DFT (PBEsol) gives Ti2VCN2 (I4mm, tetragonal) a compression modulus of 300 GPa.

DFT (PBEsol) gives TiNb2B6 (R-3m, rhombohedral) a compression modulus of 292 GPa.

DFT (PBEsol) gives cubic ZrC a compression modulus of 237 GPa. Measurements on it find a bulk modulus of 206 GPa (298 K).

DFT (PBEsol) predicts that Mg6CdIn (P-6m2, hexagonal) has a compression modulus of 43 GPa.

GFN1-xTB (tight binding) predicts that In3BP4 (P-43m) has a compression modulus of 79 GPa.

DFT (PBE) gives Ag a compression modulus of 92 GPa. In experiments on it, the bulk modulus is 102 GPa.

DFT-LDA predicts that Heusler TiCu2In (Fm-3m, cubic) has a compression modulus of 152 GPa.

PET-OMAD-S (machine-learned potential) predicts that L12 ZrIr3 has a compression modulus of 263 GPa.